First-principles data

Compound  Space group  System  Functional  Remark  Result
Hf2TiS3Se3  Cm  sheet, 2 layers  vdW-DF  doubtful  ionization energy 5.88 eV
Hf1 S6 Ti1 Zr1  R3  isolated sheet, 2-layer  PBE+D3(BJ)  -  hole mass (harmonic mean over directions) 0.226 m_e
NiAl  -  (110) thin film, about 10 Å thick  RPBE  -  work function 4.49 eV
CdGeP<sub>2</sub>  R3m  indium replacing germanium (In<sub>Ge</sub>), 1 in 7  GGA-PBEsol  -  density of states within about 0.4 eV of the Fermi level 0.235 states/eV per atom
ordered GaSe<sub>0.5</sub>S<sub>0.5</sub>  P-6m2  mercury replacing gallium (Hg<sub>Ga</sub>) (next to 1 Ga and 3 Se), 1 in 16  PBE+D3(BJ)  -  substitution energy 1.75 eV
ordered Sn<sub>0.25</sub>Ge<sub>0.5</sub>Si<sub>0.25</sub>O<sub>2</sub>  Imm2  -  PW91  -  hole mass (harmonic mean over directions) 1.360 m_e
(11-20)-oriented ordered Sc<sub>0.5</sub>Ga<sub>0.5</sub>N surface  P3m1  5.0 Å film  GGA-PBEsol  -  electron affinity 2.91 eV
wurtzite ZnO  P6<sub>3</sub>mc  magnesium replacing zinc (Mg<sub>Zn</sub>), 1 in 18  GGA-PBEsol  -  lattice constant a 3.239 Å; lattice constant c 5.222 Å; mean distance from the doped site to its 4 nearest neighbours 1.968 Å; change in volume per atom 0.013 %